{"formula": "C₁₃H₁₈N₈", "sg": "P1̄", "xc": "r2SCAN+rVV10", "effective mass m_n* for electrons 12° away from the a axis [mₑ]": 1.4, "effective mass of electrons at an angle of 6° to the crystallographic b axis [mₑ]": 3.8, "electron effective mass at 5° from the normal to the ab plane [mₑ]": 24}
{"formula": "C₁₄H₁₈Cl₂CrN₂", "sg": "P1̄", "xc": "r2SCAN+rVV10", "m_h* (4° from b) [mₑ]": 29}
{"formula": "MoNi12Sn3", "sg": "P4/mmm", "xc": "DFT (r2SCAN)", "Mo 4d projected DOS at the Fermi level (states/eV per Mo atom)": 1.82, "Ni 3d projected DOS at the Fermi level (states/eV per Ni atom)": 0.52, "Sn 5s projected DOS at the Fermi level (states/eV per Sn atom)": 0.014, "Sn 5p projected DOS at the Fermi level (states/eV per Sn atom)": 0.29}
{"formula": "SrAl₄Te₇", "sg": "Pmn2₁", "xc": "r2SCAN+rVV10", "Al 3p orbital occupancy per atom": 1.8, "Te 5s orbital occupancy per atom": 1.7, "mean energy of the filled tellurium 5s states measured from the valence band edge [eV]": -10.52, "Te 5p orbital occupancy per atom": 4.5, "mean energy of the filled tellurium 5p states measured from the valence band edge [eV]": -1.93}